Computed values

formula	space group	case	theory	result
Mo<sub>2</sub>S<sub>3</sub>Se	P3m1	pressure: 1.5 GPa	r²SCAN+D3(BJ)	volume 17.9 Å³ per atom
KCeIrO4	I4mm	-	PBEsol	formation energy -1.93 eV per atom